Within DFT-r2SCAN, the (001) surface of LiAgCu2I4 (I-42m) is found to have a surface energy of 0.16 J/m².
The (331) surface of MgPtTe (F-43m) was studied in r2SCAN+rVV10, where its surface energy equals 0.89 J/m².
cubic perovskite RbPaO3 was studied in DFT-r2SCAN, where its density equals 7.19 g/cm³, its energy above competing phases equals -161 meV/atom and its cohesive energy equals 6.49 eV/atom.
hexagonal Hf5Ge2N4 (P-6m2) was studied in DFT-r2SCAN, where its calculated band gap equals 0.00 eV.
tetragonal Ti6Sn2H (I4/mmm) (face: (1 0 0)) was studied in a learned potential, on slabs that it relaxed and DFT didn't, where its mean surface energy of the equilibrium shape, from slabs that a learned potential relaxed and DFT didn't equals 1.73 J/m², its share of the equilibrium shape on its main form of face, from slabs that a learned potential relaxed and DFT didn't equals 72 %, its flatness of the equilibrium shape, from slabs that a learned potential relaxed and DFT didn't equals 1.02, its elongation of the equilibrium shape, from slabs that a learned potential relaxed and DFT didn't equals 1, its sphericity of the equilibrium shape, from slabs that a learned potential relaxed and DFT didn't equals 0.92 and its share of the equilibrium shape on {100}, from slabs that a learned potential relaxed and DFT didn't equals 1 %.
hexagonal ordered CaSe0.5S0.5 (P6_3/mmc) was studied in DFT-HSE06, where its calculated band gap equals 3.05 eV.
Within DFT-r2SCAN, Sn7Ge15IrO44(AsO4) (P1) is found to have a volume of 13.2 Å³ per atom.
Within DFT-r2SCAN, monoclinic MnTi7O16 (P2/m) is found to have a magnetic moment of 0.00 μB per atom.
triclinic Y2O(O2)2 (P1) was studied in r2SCAN+rVV10, where its density equals 4.81 g/cm³ and its cohesive energy equals 5.92 eV/atom.
Within r2SCAN+rVV10, tetragonal CsBa3(CN2)(N3)F4 (P-42_1m) is found to have a density of 4.44 g/cm³, an energy above competing phases of 12 meV/atom and a cohesive energy of 5.20 eV/atom.
Within r2SCAN+D4, the (301) facet of orthorhombic antimony selenobromide (SbSeBr) (Pnma) is found to have a surface energy of 0.19 J/m².
monoclinic Tl(IO3)(SeO4) (P2_1) was studied in r2SCAN+rVV10, where its density equals 5.86 g/cm³, its energy above competing phases equals 38 meV/atom and its cohesive energy equals 3.21 eV/atom.